| Crystal | Symmetry | Functional | Remark | Enthalpy of mixing ΔH_mix from the P213 end members CoPS and CoPSe [meV atom⁻¹] |
|---|---|---|---|---|
| ordered CoPSe0.5S0.5 | P21, monoclinic | HSE06 | doubtful: it includes the strain energy of another functional's geometry | 14.59 |